Calculated properties

a mean-field microkinetic model on r2SCAN+rVV10//rev-vdW-DF2 (worse than guessing on published processes) gives thermal ALD of NiSi on Ni/Si-terminated NiSi(111) from NiCp2, then SiH2Cl2 (doses: 10 Pa for 2 s then 100 Pa for 10 s, with 5 s purges) (remark: this model missed its lab check; the model has no sink for the precursor's carbon, so any that stays limits growth; some by-products' volatility is assumed; no growth of NiSi; that may be false, as this functional puts deposition too far uphill) a net growth per cycle of nickel at a deposition temperature of 100 °C of 0.00 atoms/nm² and a net growth per cycle of silicon at a deposition temperature of 100 °C of 0.00 atoms/nm². a mean-field microkinetic model on r2SCAN+rVV10//rev-vdW-DF2 (worse than guessing on published processes) predicts that thermal ALD of Ni2Si on Ni-terminated δ-Ni2Si(100) (axes b < a < c) from Ni(CH2CHCH2)Cp, then SiH2Cl2 (doses: 10 Pa for 2 s then 100 Pa for 10 s, with 5 s purges) (remark: this model missed its lab check; growth from the precursor alone may be false; the precursor already loosens a ligand as it lands; the model has no sink for the precursor's carbon, so any that stays limits growth; some by-products' volatility is assumed; self-limited growth, off the film's composition, with solid SiC favoured) has a net growth per cycle of nickel at a deposition temperature of 100 °C of 2.2 atoms/nm², a net growth per cycle of silicon at a deposition temperature of 100 °C of 4.0 atoms/nm², a net growth per cycle of nickel at a deposition temperature of 200 °C of 1.5 atoms/nm², a net growth per cycle of silicon at a deposition temperature of 200 °C of 3.0 atoms/nm², a net growth per cycle of nickel at a deposition temperature of 300 °C of 1.0 atoms/nm² and a net growth per cycle of silicon at a deposition temperature of 300 °C of 2.0 atoms/nm².